DFT results

crystal & symmetry & method & density of states within about 0.4 eV of the Fermi level [states/eV per atom] \\
\hline
NbW4S5Se5 & Cm & rev-vdW-DF2 & 0.260 \\